[the Bethe-Salpeter equation (on r²SCAN's bands)] barium iodide (P4/nmm): S1 exciton binding energy (BSE) = 0.395 eV, exciton singlet–triplet splitting = 31.8 meV
[the Bethe-Salpeter equation (on r²SCAN's bands)] CsBrF2 (P4/mmm): S1 exciton binding energy (BSE) = 2.947 eV, energy difference ΔE between the first non-dark singlet state and the lowest singlet state = 2412 meV, exciton singlet–triplet splitting = 904.5 meV
[the Bethe-Salpeter equation (on r²SCAN's bands)] Ta2O3F4 (P4/m): S1 exciton binding energy (BSE) = 1.666 eV, energy of the first bright exciton relative to the lowest singlet exciton = 312 meV, energy difference ΔE between the first non-dark singlet state and the lowest singlet state = 4 meV, total oscillator strength f_tot of the first bright exciton = 1.89 per nm³, lowest bright exciton oscillator strength for optimally polarised light = 5.7 per nm³, exciton singlet–triplet splitting = 19.3 meV
[the Bethe-Salpeter equation (on r²SCAN's bands)] alpha-lithium gallate, gap: G0W0: S1 exciton binding energy (BSE) = 0.498 eV, energy of the first bright exciton relative to the lowest singlet exciton = 96 meV, energy difference ΔE between the first non-dark singlet state and the lowest singlet state = 96 meV, total oscillator strength f_tot of the first bright exciton = 1.05 per nm³, lowest bright exciton oscillator strength for optimally polarised light = 3.2 per nm³, exciton singlet–triplet splitting = 90.4 meV